## an isolated pair of neutral N and Al atoms, lowest electronic state found, head-on collision, by centre-of-mass energy
scalar-relativistic r2SCAN results
remark: not checked against measurements
distance of closest approach at 1000 eV: 0.2973 Å
distance of closest approach at 3000 eV: 0.1675 Å

## gaseous Zr(tBu)Cl3⁻, doublet, anion of: (tert-butyl)trichlorozirconium
ωB97X-D3(BJ) results
zero-point energy correction: 3.338 eV

## gas-phase reaction AgCl(PEt3) → AgCl + PEt3
a collision-limit estimate on r2SCAN-D4//PBE0-D3(BJ) results
remark: not checked against measurements
common logarithm of an upper bound on the high-pressure-limit rate constant in s⁻¹ at 200 °C: -5.0
common logarithm of an upper bound on the high-pressure-limit rate constant in s⁻¹ at 300 °C: -0.9
common logarithm of an upper bound on the high-pressure-limit rate constant in s⁻¹ at 400 °C: 1.9

## an isolated pair of neutral V and Ag atoms, lowest electronic state found, relative to the separate atoms
scalar-relativistic r2SCAN results
remark: not checked against measurements
interatomic potential at 0.6 Å: 1006.1 eV
interatomic potential at 0.7 Å: 560.0 eV
interatomic potential at 0.8 Å: 326.2 eV